Calculated properties

PBEsol at r²SCAN's lattice predicts that the (Mg_Hf + Hᵢ) complex in ordered Hf₀.₅Zr₀.₅O₂ [Pc, no. 7] (polar orthorhombic polymorph, Hf/Zr ordered in alternate (001) layers, net charge -1, local symmetry C1) has a H–O bond length at the defect of 0.987 angstrom and a H···O distance from the defect H atom to the nearest acceptor it points toward of 2.046 angstrom.
HSE06 at r²SCAN's lattice predicts that B on Si's site next to interstitial H in α-quartz SiO2 [P3221] (charge 0, C1 symmetry) has a H–O bond length at the defect of 0.964 angstrom, a H···O distance from the defect H atom to the nearest acceptor it points toward of 2.244 angstrom and a mean B–O distance (defect B to 3 O neighbours) of 1.367 angstrom.
r2SCAN gives the (Zr_Hf + Hᵢ) complex in monoclinic HfO₂ [P2₁/c, no. 14] (C1 geometry, q = +1) a H–O bond length at the defect of 0.979 angstrom, a H···O distance from the defect H atom to the nearest acceptor it points toward of 1.927 angstrom and a net spin magnetic moment of 0 μB.
r2SCAN predicts that the (Li_Ga + Hᵢ) complex in monoclinic Ga₂O₃ (+1 charge state, 4-fold coordinated Ga site, Cs symmetry) (remark: further local modes may be missing) has a H–O bond length at the defect of 0.970 angstrom, a H···O distance from the defect H atom to the nearest acceptor it points toward of 2.259 angstrom and a net spin magnetic moment of 2 μB.
HSE06 at r²SCAN's lattice predicts that the (Hᵢ + Hᵢ) complex in α-Al₂O₃ (C1 geometry, q = +2) has a d_min(H–O) at the defect of 0.984 angstrom, a d(H···O) for the other of the two defect H atoms (to the nearest acceptor it points toward) of 1.696 angstrom, a 2nd smallest bond length r(H–O) at the defect centre of 0.987 angstrom and a r(H···O) (one H of the defect's pair, nearest acceptor it faces) of 1.699 angstrom.
RPBE at r²SCAN's lattice predicts that the (Vac_Sn + Hᵢ) complex in rutile SnO₂ (charge state -3, C1 symmetry, close to Cs) (remark: further local modes may be missing) has a H–O bond length at the defect of 0.986 angstrom and a H···O distance from the defect H atom to the nearest acceptor it points toward of 2.281 angstrom.
PBEsol at r²SCAN's lattice gives the (Ti_Hf + Hᵢ) complex in hafnon (HfSiO₄) (C1 geometry, q = +1) a H–O bond length at the defect of 1.009 angstrom and a H···O distance from the defect H atom to the nearest acceptor it points toward of 1.924 angstrom.
PBEsol at r²SCAN's lattice gives the (Hᵢ + Oᵢ) complex in monoclinic ZrO₂ (charge state +1, 3-fold coordinated O site, C1 symmetry) a H–O bond length at the defect of 0.993 angstrom, a H···O distance from the defect H atom to the nearest acceptor it points toward of 1.849 angstrom and an O–O bond length at the defect of 1.478 angstrom.
HSE06 at r²SCAN's lattice gives a Hᵢ center in ZnO (+1 charge state, C_3v configuration) a H–O bond length at the defect of 0.959 angstrom.